Calculated properties

AlN in P63mc, Fe on Al's site at the threading screw (c-type) dislocation, Burgers vector [0001], line along [0001], lowest core structure found, one defect per 10.0 Å of line | r2SCAN meta-GGA (remark: not checked against measurements) | Fermi level above the bulk VBM at which the defect at the core changes between charge states 0 and -1: 2.49 eV | (+1/0) transition level above the bulk valence band maximum for the defect in bulk material: 0.34 eV | (0/-1) transition level above the bulk valence band maximum for the defect in bulk material: 3.10 eV
GaAs in F-43m, interstitial H at the As core of the 90° Shockley partial, Burgers vector 1/6⟨112⟩, line along ⟨110⟩, glide plane (111), core structure: glide set, with the double-period reconstruction, one defect per 16.0 Å of line | r2SCAN meta-GGA (remark: not checked against measurements) | (+1/-1) transition level above the bulk valence band maximum for the defect in bulk material: 0.70 eV
SiC in P63mc, Cu on Si's site at the C core of the basal 30° Shockley partial, 4H polytype, Burgers vector 1/3⟨1-100⟩, line along ⟨11-20⟩, glide plane (0001), core structure: glide set, with its core atoms paired along the line, one defect per 12.3 Å of line | HSE06 on r2SCAN geometries (remark: not checked against measurements) | (-2/-3) transition level above the bulk valence band maximum for the defect in bulk material: 2.77 eV
Si in Fd-3m, interstitial Si at the Frank partial of interstitial type, Burgers vector 1/3⟨111⟩, line along ⟨110⟩, fault plane (111), core structure: 5/7 ring, with every atom fourfold, one defect per 15.4 Å of line | r2SCAN meta-GGA (remark: not checked against measurements) | (+2/+1) transition level above the bulk valence band maximum for the defect in bulk material: 0.42 eV | (+1/0) transition level above the bulk valence band maximum for the defect in bulk material: 0.47 eV
GaN in P63mc, Si on Ga's site at the threading screw (c-type) dislocation, Burgers vector [0001], line along [0001], lowest core structure found, one defect per 10.4 Å of line | r2SCAN meta-GGA (remark: not checked against measurements) | Fermi level above the bulk VBM at which the defect at the core changes between charge states +1 and -1: 2.11 eV
Ge in Fd-3m, Cu on Ge's site at the 90° Shockley partial, Burgers vector 1/6⟨112⟩, line along ⟨110⟩, glide plane (111), core structure: glide set, with the double-period reconstruction, one defect per 16.1 Å of line | r2SCAN meta-GGA (remark: not checked against measurements) | (0/-1) transition level above the bulk valence band maximum for the defect in bulk material: 0.06 eV | (-1/-2) transition level above the bulk valence band maximum for the defect in bulk material: 0.25 eV